DFT results

According to HSE06+SOC, electrons as charge carriers in Ba₃P₄O₁₃ (barium tetraphosphate) (P-1) has a Seebeck coefficient at 600 K (doping 1e+18 per cm³) of -494 μV/K, a Seebeck coefficient at 600 K (doping 1e+19 per cm³) of -298 μV/K and a Seebeck coefficient at 600 K (doping 1e+20 per cm³) of -124 μV/K. At the DFT (r2SCAN) level, GaCa₆N₅ (P6₃/mcm) shows a mean on site force constant (Ca) of 123 N/m, a mean on site force constant (Ga) of 320 N/m and a mean on site force constant (N) of 151 N/m.